{"compound": "Cs2KGdCl6", "space_group": "Fm-3m, #225", "method": "r2SCAN+rVV10", "ΔE_hull [meV per atom]": 17, "atomisation energy per atom [eV per atom]": 3.98, "theoretical density [g/cc]": 3.25}